First-principles data

Task: estimate the transition-state theory on rev-vdW-DF2 with r²SCAN+rVV10's prefactor result for a single C atom adsorbed on clean MgO(100) (remark: the same calculation in r2SCAN+rVV10 missed its lab check on barriers; assumes that the spin changes freely along the path).
Answer: adatom hop rate per path along the easy diffusion direction at 25 °C 8.3e-08 s⁻¹, adatom hop rate per path along the easy diffusion direction at 100 °C 0.00069 s⁻¹, adatom hop rate per path along the easy diffusion direction at 250 °C 20 s⁻¹ and adatom hop rate per path along the easy diffusion direction at 400 °C 6000 s⁻¹

Task: estimate the ωB97M-V//ωB97X-D3(BJ) result for the EI fragmentation Co(SiH3)(CO)2 + e⁻ → [CO]⁺ + Co(SiH3)(CO) + 2e⁻ (gas phase) (remark: not checked against measurements; a ground state's spin is unsure).
Answer: minimum energy thermochemically required for the reaction at 0 K 14.99 eV